Simulation summary

formula	system	functional	remark	result
α-cristobalite SiO2(101) with 4.9 single silanols per nm²	reaction O-AlMe(OiPr)* → O-AlMe(OH)* + MeCH=CH2 (alkene elimination; following O-H* + AlMe2(OiPr) → O-AlMe(OiPr)* + CH4; the grafted Al is bonded to one O and one OH of the surface), 1.63 nm² cell	transition-state theory on RPBE//r²SCAN+rVV10	not checked against measurements	log10 of the rate constant of crossing the barrier in s⁻¹ (100 °C) -11.4; log10 of the rate constant of crossing the barrier in s⁻¹ (200 °C) -6.2; log10 of the rate constant of crossing the barrier in s⁻¹ (300 °C) -2.9; log10 of the rate constant of crossing the barrier in s⁻¹ (400 °C) -0.5
H-terminated Si(100)-(2×1) with one H per dimer atom	reaction Si-H* + Ti(NMe2)4 → Si-Ti(NMe2)3* + HNMe2 (ligand exchange on a hydrogen-ended surface), 1.18 nm² cell	transition-state theory on ωB97M-V//r²SCAN+rVV10	not checked against measurements; a lower path may exist	log10 of the rate constant of crossing the barrier in s⁻¹ (from the adsorbed state, 100 °C) 1.7; log10 of the rate constant of crossing the barrier in s⁻¹ (from the adsorbed state, 200 °C) 4.0; log10 of the rate constant of crossing the barrier in s⁻¹ (from the adsorbed state, 300 °C) 5.6; log10 of the rate constant of crossing the barrier in s⁻¹ (from the adsorbed state, 400 °C) 6.7
Cl-terminated Si(001)-(2×1)	reaction SiCl2(g) + Cl* → SiCl3* (insertion in a surface bond) at a surface Ge atom next to Si, 2.36 nm² cell	transition-state theory on r²SCAN+rVV10	not checked against measurements	log10 of the rate constant of crossing the barrier in s⁻¹ (from the adsorbed state, 800 °C) 10.8
β-Si3N4(0001) with 6.0 NH2 and 6.0 NH per nm²	reaction N-Hf(NH2)2(NEtMe)* + NH3 → N-Hf(NH2)3* + HNEtMe (co-reactant's ligand exchange; following N-H* + Hf(NEtMe)4 → N-Hf(NEtMe)3* + HNEtMe and then N-Hf(NEtMe)3* + NH3 → N-Hf(NH2)(NEtMe)2* + HNEtMe and then N-Hf(NH2)(NEtMe)2* + NH3 → N-Hf(NH2)2(NEtMe)* + HNEtMe; the grafted Hf is bonded to one NH and one NH2 of the surface), 1.50 nm² cell	transition-state theory on HSE06-D3(BJ)//r²SCAN+rVV10	r2SCAN+rVV10 missed its lab check on barriers	log10 of the rate constant of crossing the barrier in s⁻¹ (from the adsorbed state, 300 °C) 6.4; log10 of the rate constant of crossing the barrier in s⁻¹ (from the adsorbed state, 400 °C) 7.3
fully strained Si₀.₇₅Ge₀.₂₅(001)-(2×1) on the Si lattice, H-covered, in-plane strain −1.0%	reaction Si3H8(g) + H* → SiH3* + Si2H6(g) (exchange with a surface group; the molecule's Si atom gives one of its own H atoms to the leaving group, and takes the surface's) at a surface Si atom, 2.36 nm² cell	transition-state theory on HSE06-D3(BJ)//r²SCAN+rVV10	not checked against measurements; one random arrangement of the alloy	log10 of the rate constant of crossing the barrier in s⁻¹ (from the adsorbed state, 800 °C) 4.0; log10 of the rate constant of crossing the barrier in s⁻¹ (from the adsorbed state, 1000 °C) 5.5
bare Ge(100), with buckled dimers (p(2×2))	reaction HfCl4 → HfCl3* + Cl* (dissociative adsorption), 1.28 nm² cell	transition-state theory on rev-vdW-DF2//r²SCAN+rVV10	r2SCAN+rVV10 missed its lab check on barriers	log10 of the rate constant of crossing the barrier in s⁻¹ (from the adsorbed state, 100 °C) 10.1; log10 of the rate constant of crossing the barrier in s⁻¹ (from the adsorbed state, 200 °C) 10.6; log10 of the rate constant of crossing the barrier in s⁻¹ (from the adsorbed state, 300 °C) 11.0; log10 of the rate constant of crossing the barrier in s⁻¹ (from the adsorbed state, 400 °C) 11.2